Simulation summary

Compound & Space group & Case & Theory & Result \\
\hline
Hf$_4$C$_3$N & Pm$\bar{3}$m & - & r2SCAN, for the best-conducting or the mean polarisation & photon energy at which the interband ε$_2$ reaches 1 for the best-conducting or the mean polarization 0.36 eV \\
TaMnCo$_2$ & Fm$\bar{3}$m & j: 0.5, double counting: fixed, bands: r2scan, kelvin: 600 & r2SCAN+DMFT at 600 K with J = 0.5 eV and a fixed double counting & change in resistivity ρ on lowering the assumed scattering rate from Γ to Γ/10 14 %; DMFT power factor in the paramagnetic state at 600 K 6.3 μW/(cm K²); κ$_e$(600 K) from paramagnetic DMFT 13.8 W/(m K) \\
ZnMoF5 & C2/c & - & r2SCAN+U & formation energy from the elements -2.6 eV/atom \\
MgGeTeO$_6$ & P4$_2$nm & temperature: 300 & Boltzmann equation in PET-MAD, on a structure that the potential relaxed and DFT didn't & average phonon thermal conductivity at 300 K from Boltzmann transport with an ML potential 23.60 W/(m K); maximum directional lattice thermal conductivity κ$_{lat}$ at T = 300 K (BTE with MLIP force constants) 26.37 W/(m K); phonon thermal conductivity κ$_{ph}$ in the direction where it is lowest, from the Boltzmann equation with an ML potential at 300 K 22.22 W/(m K); ratio of κ$_L$ along the most conductive direction to that along the least conductive at 300 K (Boltzmann transport, ML interatomic potential) 1.19; isotopically pure mean κ$_L$ at 300 K (MLIP, BTE) 24.34 W/(m K); mean frequency-normalised phonon linewidth at 300 K from MLIP-based Boltzmann transport 0.84 % \\